Computed values

We ran DFT-r2SCAN on a neutral O interstitial (O_i) in Mo3IrO8 (space group R-3) (supercell of 24 atoms) and found that its electronic density of states near the Fermi level (within about 0.4 eV) is 0.291 states/eV per atom, its DOS spin polarization near EF is 83.20 %, its net spin magnetic moment per cell is 7.951 Bohr magnetons and its largest atomic spin magnetic moment is 1.004 Bohr magnetons.

When a neutral S monovacancy (V_S) (next to 3 Nb) in NbMoS4 (space group P-6m2) (supercell of 24 atoms) is calculated with optB88-vdW, the electronic density of states near the Fermi level (within about 0.4 eV) is 0.283 states/eV per atom.